Simulation summary

Formula  Case  Theory  Remark  e²qQ/h of ²⁷Al [MHz]  Spin-up minus spin-down electron count in the atom's Voronoi cell [electrons]
aluminum nitride  defect pair of C substituting for N and C substituting for N, charge +1, spin 1/2, about Cs symmetry, nucleus: Al with 3 N at 1.87 to 1.90 Å and 1 C at 2.04 Å, 2.04 Å from the atom with the most spin, mean of 2 alike  r2SCAN on HSE06 geometries  this charge is never the stable one  6.80  0.049